Calculated properties

r2SCAN meta-GGA run on Co6PdPtNi [Cm] (remark: doubtful: it includes the strain energy of another functional's geometry) finished: E_mix (ref. Co6Pt2Ni and Co6Pd2Ni, both C2/m) = -1.508 meV/atom